Calculated properties

According to r2SCAN+rVV10, LiB6C in Amm2 has a theoretical band-gap energy of 1.5 eV.
According to PBEsol, AlB2-type B$_2$Ta has a theoretical band-gap energy of 0.0 eV. Experiment gives it a band gap of 0 eV (metallic, no gap).
At the DD-r2SCANH level, beta-CaO$_3$Si in #2 shows a theoretical band-gap energy of 8.8 eV.
At the HSE06 level, Bi$_{17}$O$_{36}$WY$_6$ in #1 shows a theoretical band-gap energy of 1.1 eV.
At the HSE06+D3 level, O$_9$Te$_4$ in #148 shows a theoretical band-gap energy of 3.7 eV.
At the r²SCAN level, Ca5Rh in Pnma shows a theoretical band-gap energy of 0.0 eV.
At the r²SCAN level, Gd2Si in I4/mcm shows a theoretical band-gap energy of 0.0 eV.
At the r2SCAN+rVV10 level, LaYbSe3 in Cmcm shows a theoretical band-gap energy of 0.0 eV.
According to HSE06, zincblende CoO has a theoretical band-gap energy of 2.4 eV.
According to r2SCAN+rVV10, Nb2Cr2C3 in C2/m has a theoretical band-gap energy of 0.0 eV.
According to r²SCAN, Fe$_5$Si$_3$ in #193 has a theoretical band-gap energy of 0.0 eV. As measured, it has a band gap of 0 eV (metallic, no gap).
According to HSE06, Cu$_2$GeSTe$_2$ in #9 has a theoretical band-gap energy of 0.5 eV.
According to r2SCAN+rVV10, GeAs4Se7 in P-3m1 has a theoretical band-gap energy of 0.5 eV.
According to HSE06, AlFO in #62 has a theoretical band-gap energy of 7.4 eV.
According to DD-r2SCANH with spin-orbit coupling, LaNb3O9 in C2/m has a theoretical band-gap energy of 3.9 eV. In experiments on LaNb3O9 (perovskite), the band gap is 3.22 eV.
At the HSE06 level, ordered Ge$_{0.25}$Si$_{0.75}$O$_2$ in #71 shows a theoretical band-gap energy of 6.0 eV.
According to HSE06, AgZn18W17N36 (silver zinc tungsten nitride) in No. 187 has a theoretical band-gap energy of 0.1 eV.
At the HSE06 level, ordered CdSe$_{0.5}$S$_{0.5}$ in #33 shows a theoretical band-gap energy of 1.9 eV.
According to HSE06, CuNb$_3$O$_8$ in #12 has a theoretical band-gap energy of 1.8 eV. When CuNb3O8 (P21/c) is measured, the band gap is 1.3 eV (300 K).
At the HSE06 with spin-orbit coupling level, Ba$_5$Bi$_5$O$_{13}$ in #5 shows a theoretical band-gap energy of 0.9 eV.
At the DD-r2SCANH with spin-orbit coupling level, YSc5N6 in C2/m shows a theoretical band-gap energy of 0.9 eV.
At the r²SCAN level, Hf$_3$HgN in #63 shows a theoretical band-gap energy of 0.0 eV.
At the HSE06 level, Bi$_{12}$In$_3$O$_{28}$Ti in #1 shows a theoretical band-gap energy of 1.1 eV.
According to r2SCAN+rVV10, CaRhBi2 in Cmcm has a theoretical band-gap energy of 0.0 eV.